When LiTaO3 [R3c] (LiNbO3-type structure, in shear on (0001) along [1-100], other stresses relaxed) is calculated with r²SCAN, the change in volume when sheared to 15.8% strain is 3.9 % and the change in volume when sheared to 17.5% strain is 5.3 %.
We ran scalar-relativistic MP2 on an isolated Si⁰–W⁰ atom pair (lowest electronic state found, classical scattering by the repulsive part of the potential, by centre-of-mass energy) (remark: not checked against measurements; less sure, as one determinant describes the pair poorly) and found that its momentum transfer cross-section σmt at a collision energy of 100 eV is 3.93 Å² and its momentum transfer cross-section σmt at a collision energy of 300 eV is 2.42 Å².
We ran r2SCAN+rVV10 on a ferroelectric o-phase (Pca21) HfO2 (001) layer between two grounded O-terminated IrO2 (100) contacts (8 cation planes thick, rutile IrO2 strained to fit the film, abrupt single-domain model, polarization counted from cubic fluorite, at the interface that the polarization points away from) (remark: not checked against measurements; the electrode is strained by up to 5.1%; the film became distorted at an interface; the film reconstructed here) and found that its areal number density of film O to electrode Ir contacts is 7.6 per nm², its length of the shortest contact between oxygen in the film and iridium in the electrode is 1.86 Å, its average O(film)–Ir(electrode) contact distance is 1.95 Å, its areal number density of film Hf to electrode O contacts is 11.5 per nm², its length of the shortest contact between hafnium in the film and oxygen in the electrode is 2.12 Å and its average Hf(film)–O(electrode) contact distance is 2.37 Å.
We ran PBEsol on wurtzite Al0.75Sc0.25N with Zn on 2.08% of the cation sites and Si on 2.08% of the cation sites (stress-free, one quasi-random Al34Sc12SiZnN48 cell) (remark: the same calculation in r2SCAN+rVV10 missed its lab check) and found that its high-frequency dielectric constant perpendicular to the c axis is 5.25 and its high-frequency relative permittivity ε∞ along c is 5.52.
When HfO2 (polar orthorhombic, No. 29) doped with Sc and Ta on 12.5% and 12.5% of the cation sites respectively (stress-free, one quasi-random Hf24Sc4Ta4O64 cell) is calculated with r2SCAN+rVV10, the mean atomic charge of Sc from Bader analysis is 2.13 e, the mean atomic charge of Hf from Bader analysis is 2.73 e, the mean atomic charge of Ta from Bader analysis is 3.04 e and the mean atomic charge of O from Bader analysis is -1.35 e.
We ran ωB97M-V/SMD//B3LYP-D4 on Si–O bond cleavage in Si(OH)3-OGe(OH)3, a cluster model of oxidized SiGe, via acidic hydrolysis with H3O⁺ in aqueous solution (3 further explicit waters, etchant at 1 mol/L, associative path) (remark: this method missed its lab check; the change with temperature is unreliable; probably too high, as the hydronium must stay beside the bond) and found that its Gibbs free energy of activation ΔG‡ at 80 °C for the greatest climb from the reactants or any previously reached minimum is 96.1 kJ/mol, its decadic logarithm of the Eyring–Polanyi rate per bond in s⁻¹ at 80 °C with etchant at 1 mol dm⁻³ is -1.4, its Gibbs free energy of activation ΔG‡ at 160 °C for the greatest climb from the reactants or any previously reached minimum is 115.0 kJ/mol and its decadic logarithm of the Eyring–Polanyi rate per bond in s⁻¹ at 160 °C with etchant at 1 mol dm⁻³ is -0.9.
When the reaction Si-N + H2O → Si-OH + H-N of one molecule with one Si-N bond in amorphous Si2N2O (at one 1.88 Å bond picked for a low transition state, with the attacked Si bonded to 4 N, and the leaving N to 3 Si at angles of 89° and 156° to the bond, before the molecule comes) is calculated with r2SCAN+rVV10 (remark: a learned potential made the glass), the net Bader charge of the silicon atom under attack is 3.02 e and the net atomic charge of the leaving N from Bader analysis is -2.24 e.
We ran transition-state theory on PBE0-D3(BJ) on r2SCAN+rVV10 geometries on one Kr atom in organosilicate glass (SiCOH) with 25% of its bridges as Si-CH2-Si (Si32C16O48H32 model) (remark: not checked against measurements; the glass is a bond-switching model; may hold only below about 10^5 Pa; uncertain by an order of magnitude or more; a real film may be far more permeable) and found that its log10 P (P in mol m⁻¹ s⁻¹ Pa⁻¹, dilute gas, 25 °C, median of 5 cells) is -29.9.
We ran r2SCAN with half a core hole on an O atom (neighbours Zn at 1.94 Å (which has 4 O), Ga at 2.06 Å (5 O), Zn at 2.12 Å (5 O), In at 2.30 Å (5 O); 3.25 Å from the defect) at an O vacancy (charge 0; the missing O was bonded to 3 In and 1 Zn; nearest metals In at 1.8 Å, Zn at 1.8 Å, In at 2.5 Å, In at 3.1 Å and Zn at 3.6 Å) in amorphous 4:2:3 indium-gallium-zinc oxide (1 eV broadening, energy scale calibrated to ZnO's measured peak) (remark: such values missed their lab check; a learned potential made the glass) and found that its O K-edge onset energy (σ = 0.25 Mb) is 531.13 eV, its absorption-weighted mean photon energy ⟨E⟩ at the O K edge from 528 to 548 eV is 538.49 eV, its position of the 1st of 2 absorption peaks at the O K edge is 534.4 eV and its O K-edge absorption peak energy (2nd of 2 peaks) is 541.9 eV.
When the fifth transition state in the aqueous cleavage of the Si-N bond of Si(NH2)2(OH)-NHSiH3 (a cluster model of silicon nitride) by water (helped by NH3) (3 further explicit waters, etchant at 1 mol/L, associative path; at this point: Si-N breaks) is calculated with B3LYP-D4/C-PCM, the Si–N_LG distance (LG: leaving group) is 2.373 Å and the absolute value of the imaginary frequency is 131 cm⁻¹.
When the reaction Hf* + 4 F* + Al(CH3)3(g) → Hf vacancy + HfF3(CH3)(g) + AlF(CH3)2(g) at a top Hf atom (originally bonded to 6 F) on amorphous HfOF2 (1.39 nm² cell) is calculated with HSE06-D3(BJ)//r2SCAN+rVV10 (remark: r2SCAN+rVV10 missed its lab check on which materials etch; one site of one small amorphous model), the net reaction energy per atom removed is 2.66 eV.
When the reaction Ru(chd)(CO)* → Ru(CO)* + chd* on Ru/Si-terminated CsCl-type RuSi(110) (chd: 1,3-cyclohexadiene) is calculated with harmonic transition-state theory on optB88-vdW//rev-vdW-DF2 (remark: the same calculation in rev-vdW-DF2 missed its lab check on barriers; the path may rise further; only an estimate, as no saddle converged), the log10 k_fwd (s⁻¹) at 200 °C is -3.2, the log10 k_fwd (s⁻¹) at 300 °C is -0.4, the log10 k_fwd (s⁻¹) at 400 °C is 1.5 and the 300 °C reverse rate constant per site at unit coverages, log10(k/s⁻¹) is 7.9.
We ran r2SCAN+rVV10 + SOC on an adatom of H on free-standing monolayer SnO (remark: such values missed their lab check) and found that its E(−/+) - E_VBM is 1.77 eV, its E_CBM - E(−/+) is 1.64 eV and its (+1/-1) charge transition level relative to the vacuum level is -4.09 eV.
When the aqueous cleavage of the Si-Si bond of SiH(OH)-SiH2 in the ring SiH(OH)(SiH2)4 (a cluster model of amorphous silicon) by water (3 further explicit waters, in pure water, an alternative to the lowest path found, associative path) is calculated with ωB97M-V/SMD//B3LYP-D4 (remark: this method missed its lab check), the Gibbs free energy of activation ΔG‡ at 25 °C for the greatest climb from the reactants or any previously reached minimum is 88.3 kJ/mol.
When Mo thermal ALD on Mo(110) with MoO2Br2 as the precursor and B2H6 as the co-reactant (doses: 10 Pa for 2 s then 100 Pa for 10 s, with 5 s purges) is calculated with a mean-field microkinetic model on rev-vdW-DF2 (worse than guessing on published processes) (remark: this model missed its lab check; saturation is unsure, as dense layers rebuild the surface; no growth of Mo, with solid B6O favoured; that may be false, as this functional puts deposition too far uphill), the net per-cycle Mo growth at 100 °C is 0.00 atoms/nm².
We ran LAK on r2SCAN geometries on a Ga atom (neighbours O at 1.83, 1.87, 1.87 and 1.92 Å; nearest metal In at 2.94 Å; 2.84 Å from the defect) at an O vacancy holding two H (charge +1; as two H on metals; the missing O was bonded to 1 In, 1 Ga and 1 Zn; nearest metals Zn at 1.7 Å, Ga at 2.0 Å, In at 2.3 Å, Ga at 2.8 Å and Zn at 3.6 Å) in amorphous In-Ga-Zn oxide (In:Ga:Zn = 2:1:1) (remark: a learned potential made the glass; the structure isn't a minimum in HSE06; the isotropic part lacks core polarization; this form is never the stable one in HSE06) and found that its ⁶⁹Ga Fermi-contact hyperfine constant is -36.2 MHz, its ⁶⁹Ga hyperfine tensor principal component with the smallest absolute value is -35.6 MHz, its gallium-69 principal hyperfine parameter A of intermediate magnitude is -36.4 MHz and its largest-magnitude ⁶⁹Ga A-tensor principal component is -36.7 MHz.
When the gas-phase reaction Ru(acac)3 + NH3 → Ru(NH2)(acac)2 + Hacac (acac: acetylacetonato) is calculated with PBE0-D3(BJ) (remark: not checked against measurements; the saddle lies below the separated products; a lower saddle may have been missed; the barrier from the reactants' complex may be much higher), the one-step barrier height in enthalpy at 298 K with respect to the free reactants is 102.5 kJ/mol and the activation entropy at 298 K and 1 bar for a single step, relative to separated reactants is -145 J/(mol K).
We ran r²SCAN on the asymmetric 61.9° grain boundary (1 -5 5)/(-7 -1 1) (Σ17) in CsCl-type RhAl and found that its areal excess volume is 0.47 Å, its minimum Al-Al distance is 2.69 Å, its shortest Al–Rh interatomic distance is 2.38 Å and its minimum Rh-Rh distance is 2.55 Å.
We ran r2SCAN-D4//ωB97X-D3(BJ) on gaseous Mn(O2CH)2 (name: bis(formato)manganese) (remark: not checked against measurements) and found that its vertical ionization potential is 9.61 eV and its adiabatic ionization potential is 8.27 eV.
We ran rev-vdW-DF2 on the reaction AlCl2I* → AlClI* + Cl* on Al-terminated Al3Ta(110) and found that its breaking Al-Cl bond distance at the TS is 5.14 Å, its abs(ν_imag) at the TS, rigid slab is 15 cm⁻¹, its Q_ads^TS (Bader, net) is -1.22 e and its ZPE correction to Ea,fwd is -0.01 eV.
We ran LC-ωPBE-D3(BJ)/SMD//B3LYP-D4 on HF attack on a Ga(OH)2(H2O)-NHGa(OH)2(H2O) cluster representing GaN with Ga–N bond rupture in aqueous medium (3 further explicit waters, etchant at 1 mol/L, a path on which the metal first binds the new group) (remark: this method missed its lab check; the metal has fewer neighbors than in many solids, so may react far more easily than its film; the metal may hold too few waters; ωB97M-V's barriers on metals are below measured ones; forms with a further bridge, which can be much lower, were left out) and found that its Gibbs free energy of activation ΔG‡ at 25 °C for the greatest climb from the reactants or any previously reached minimum is 52.2 kJ/mol and its decadic logarithm of the Eyring–Polanyi rate per bond in s⁻¹ at 25 °C with etchant at 1 mol dm⁻³ is 3.7.
When the gas-phase reaction InI3 + HF → InFI2 + HI is calculated with transition-state theory on ωB97M(2)//ωB97M-V (remark: not checked against measurements; the saddle lies below the separated products; the barrier from the reactants' complex may be much higher), the lg(k′/s⁻¹) at 200 °C and 100 Pa coreactant partial pressure, pseudo-first-order is -2.1, the lg(k′/s⁻¹) at 300 °C and 100 Pa coreactant partial pressure, pseudo-first-order is -1.2 and the lg(k′/s⁻¹) at 400 °C and 100 Pa coreactant partial pressure, pseudo-first-order is -0.5.
When InMe3 adsorbed on amorphous SiO2 with 4.1 OH per nm² (coverage 0.69 per nm², intact) is calculated with rev-vdW-DF2//r2SCAN+rVV10 (remark: the same calculation in r2SCAN+rVV10 missed its lab check; one small patch, and a learned potential made the glass; the surface is metastable, as it has a lower form), the adsorption energy (negative if bound) is -0.62 eV.
We ran HSE06 on r2SCAN geometries on the intrinsic stacking fault on (111) in Si [Fd-3m] (with 2×10²⁰ free holes per cm³) (remark: not checked against measurements) and found that its planar fault energy is 49.3 mJ/m².